First-principles data

Task: estimate the r2SCAN result for Ru substituting for Sn in Ta3Sn (Pm-3n) (1 in 8).
Answer: density of states N(E) averaged over approximately E_F ± 0.4 eV 0.879 states/eV per atom